Computed values

SiMe3(NHSiMe3) adsorbed on Mo(110), with half a layer of O in threefold hollows (2×1), coverage 0.89 × 10¹⁴ cm⁻², molecular state by r2SCAN+rVV10 => net Bader charge of the adsorbate 0.03 e, work function change upon adsorption -0.49 eV
CHCO(ads) on Ru(10-15) by rev-vdW-DF2 => net Bader charge of the adsorbate -0.87 e, ΔΦ_ads at an area of 1.35 nm² per adsorbate 0.01 eV, highest harmonic vibrational frequency of the adsorbate 2949 1/cm
BCl2 adsorbed on silanol-terminated α-cristobalite SiO2(101), 4.9 single (non-geminal) silanols per nm², coverage 0.61 × 10¹⁴ cm⁻², molecular state by r2SCAN+rVV10 (remark: at best metastable, as a reacted form is lower in r2SCAN+rVV10) => net Bader charge of the adsorbate 0.03 e, E_vac(after adsorption) − E_vac(before adsorption) 0.47 eV, size of the Hirshfeld-partitioned spin moment on the adsorbed species 0.88 Bohr magnetons